At the HSE level, Ag2MnCr2S6 (010) [C2/m] (film thickness 10.2 Å) shows a VBM depth below vacuum of 5.8 eV.
According to r²SCAN, Ti3ZnAl2 [P4/mmm] has a length of lattice vector a of 2.797 Å, a lattice constant c of 12.08 Å, a density of 4.621 g/cm³, an average nearest-neighbor distance of 2.791 Å and a minimum atomic pair distance r_min of 2.785 Å.
According to SevenNet-0+D3(BJ) (machine-learned potential), Te replacing S in 2H-tin disulfide (1/18 substitution) has a ΔE_sub of 0.5 eV.
According to SevenNet-0 (machine-learned potential), Si substituting for Al in NiZnAl4 [Fddd] (1 in 16) has a ΔE_sub of 0.2 eV.
According to HSE, Ti substituting for Sc in ScNb2Al [P4/mmm] (1 in 8) has a ΔE_sub of -0.3 eV.
At the r²SCAN level, the (11-20) surface of MgHfAs2 [R3m] (3.8 Å film) shows a surface energy γ of 0.7 J m⁻².
At the GGA-PBEsol level, Nb4CoIr3Pb4 [P-43m] shows an electron effective mass m* of 0.25 m0.
According to HSE03, copper zinc silicon selenide [Fmm2] has a calculated E_gap of 1.4 eV. Experiment gives Cu2ZnSiSe4 (orthorhombic, wurtzite-derived, Pmn21) a band gap of 2.2 eV.
According to rev-vdW-DF2, TaNb2 (001) [I4/mmm] (film thickness 14.8 Å) has an electronic DOS in a window of about ±0.2 eV centered on the Fermi energy of 1.139 states/eV per atom.
According to r2SCAN+rVV10, a sheet of AsP3 [Cm] (3 layers) (remark: doubtful) has an EA of 4.9 eV.
At the LDA level, Cd replacing Al in InAlTe3 [Cc] (1/6 substitution) (remark: doubtful) shows a total magnetization of the cell of 0.012 Bohr magnetons and a maximum spin magnetic moment on a single atom of 0.003 Bohr magnetons.
According to HSE, NaLi2MoO3F3 [R3] has a calculated E_gap of 5.8 eV.
According to vdW-DF-C09, the (10-10) surface of RuB [P63/mmc] (4.9 Å film) (remark: doubtful: it includes the strain energy of another functional's geometry) has a surface energy γ of 2.9 J m⁻².
According to GGA-PBEsol, rhombohedral KO3I (11-20) (film thickness 12.3 Å) has an EA of 3.2 eV.
At the r²SCAN level, SrPt2CuGa [I-4m2] shows an electronic DOS in a window of about ±0.4 eV centered on the Fermi energy of 0.398 states/eV per atom.
At the SevenNet-0 (machine-learned potential) level, a neutral Pd-on-Ti antisite defect (site 1 of 2) in Ti2Pt3Pd3 [P63/mmc] (48-site supercell, all Δμ = 0 relative to the elemental phases) shows a ΔEf of 2.4 eV.